Simulation summary

[r2SCAN, with a core hole] CuMgInTe3 (copper magnesium indium telluride) (C2221), element: In: mean In 3d5/2 BE (with core hole) = 444.53 eV, maximum In 3d5/2 BE difference between sites = 0.00 eV